Computed values

Q: What does PBEsol on r2SCAN+rVV10 geometries give for C-substituted perovskite CaTiO₃ (1 C on Ti sites per 8 formula units) (stress-free, space group P1, pseudocubic axes a ≤ b ≤ c) (remark: this method missed its lab check)?
A: The electronic contribution to the permittivity along a is 5.43, the optical dielectric constant along the b axis is 5.40 and the optical permittivity ε∞ along c is 5.44.

Q: What does LDA give for rock-salt CaO with 4 Be for Ca in 16 formula units (one quasi-random cell, stress-free, space group P1, pseudocubic axes a ≤ b ≤ c) (remark: the same calculation in PBEsol on the r2SCAN+rVV10 structure missed its lab check)?
A: The electronic contribution to the permittivity along a is 3.55, the optical dielectric constant along the b axis is 3.57 and the optical permittivity ε∞ along c is 3.54.

Task: estimate the LDA result for rutile TiO2 with 1 Ga for Ti and 1 V for Ti in 16 formula units (lowest arrangement found, stress-free, space group Cm, the ideal rutile cell's axes a ≤ b) (remark: the same calculation in PBEsol on the r2SCAN+rVV10 structure missed its lab check).
Answer: electronic contribution to the permittivity along a 7.24, optical dielectric constant along the b axis 7.24 and optical permittivity ε∞ along c 8.49

Task: estimate the LDA result for rock-salt CaO with 1 Sr for Ca in 16 formula units (stress-free, space group Im-3m, pseudocubic axes a ≤ b ≤ c) (remark: the same calculation in PBEsol on the r2SCAN+rVV10 structure missed its lab check).
Answer: electronic contribution to the permittivity along a 3.89, optical dielectric constant along the b axis 3.89 and optical permittivity ε∞ along c 3.89

Q: What does PBEsol give for the 16-formula-unit anatase TiO₂ supercell with 1 S substituted for O (stress-free, space group P1, the ideal anatase cell's axes a ≤ b) (remark: the same calculation in PBEsol on the r2SCAN+rVV10 structure missed its lab check; functionals give different space groups)?
A: The electronic contribution to the permittivity along a is 6.88, the optical dielectric constant along the b axis is 7.25 and the optical permittivity ε∞ along c is 6.51.